Calculated properties

* WZ aluminum arsenide: PBE+D4 bulk modulus K 74 GPa [lab value: AlAs (zincblende, F-43m): bulk modulus 74.4 GPa]
* FeCo2Ni in Cmmm: MACE-MPA-0 (machine-learned potential) bulk modulus K 170 GPa
* Fe3In in Pm-3m: PET-OMat-S (machine-learned potential) bulk modulus K 124 GPa
* tungsten trisulfide in P6/mmm: PET-OMAD-S (machine-learned potential) bulk modulus K 76 GPa